Simulation summary

Within r2SCAN+rVV10, Zr0.48Ta0.29Al0.18Si0.05Ox glass (remark: a learned potential made the glass; this method failed its lab check; its conductivities tend to be low) is found to have a κAF at 600 K of 1.02 W/m·K.
Within DFT (r2SCAN), Ti0.59Nb0.28Si0.13Ox glass (remark: a learned potential made the glass) is found to have an ε(0) of 20.907.
Within r2SCAN+rVV10, Ge–Te–Se glass (5 at.% Ge, 10 at.% Te and 85 at.% Se) (remark: a learned potential made the glass) is found to have a density ρ of 4.402 g/cm³, a Young's modulus E of 12.694 GPa, a mean coordination number (MCN) of 2.120, an average nearest-neighbor bond length of 2.409 Å and an E_form of 0.050 eV per atom.
A Tl dopant on a La site in lanthanum-oxygen glass (40 at.% La and 60 at.% O) (average over sites, Fermi level at the valence band maximum, relative to hcp Tl and double-hcp La metals) was studied in DFT (r2SCAN) (remark: the same calculation in HSE06 failed its lab check; a learned potential made the glass), where its defect formation energy E_f in the +1 charge state equals 7.13 eV, its defect formation energy E_f in the 0 charge state equals 7.21 eV, its defect formation energy E_f in the -1 charge state equals 9.00 eV and its defect formation energy E_f in the -2 charge state equals 9.95 eV.
amorphous Sn75In16Zn9 oxide was studied in r2SCAN+rVV10 (remark: a learned potential made the glass), where its mean Born charge of In equals 3.41 e, its mean Born charge of O equals -2.09 e, its mean Born charge of Sn equals 4.09 e and its mean Born charge of Zn equals 2.24 e.
Within r2SCAN+rVV10, amorphous Si70N30 at 2.268 g/cm³ (remark: a learned potential made the glass; this method failed its lab check; its conductivities tend to be low) is found to have a κAF at 600 K of 0.819 W/m·K.
Within r2SCAN+rVV10, amorphous Al64Sr27Si9 oxide (remark: a learned potential made the glass) is found to have an amorphous limit of thermal conductivity (Cahill–Pohl) at room temperature of 1.0 W/m·K, a high-temperature minimum thermal conductivity (Cahill model) of 1.2 W/m·K, a longitudinal elastic wave speed of 5.88 km/s and a transverse speed of sound of 3.23 km/s.
Within r2SCAN+rVV10, amorphous Si61Ba26La13 oxynitride with 13% N (remark: a learned potential made the glass) is found to have a density ρ of 4.00 g/cm³.
Within r2SCAN+rVV10, As–Se glass (14 at.% As and 86 at.% Se) (remark: a learned potential made the glass) is found to have an isochoric specific heat capacity from harmonic phonons at 500 K of 0.312 J/(g K) and an isochoric specific heat capacity from harmonic phonons at 600 K of 0.314 J/(g K).
Si–As–Te glass (7 at.% Si, 13 at.% As and 80 at.% Te) was studied in r2SCAN+rVV10 (remark: a learned potential made the glass), where its density ρ equals 5.298 g/cm³, its Young's modulus E equals 17.180 GPa, its mean coordination number (MCN) equals 2.373, its average nearest-neighbor bond length equals 2.706 Å and its E_form equals 0.098 eV per atom.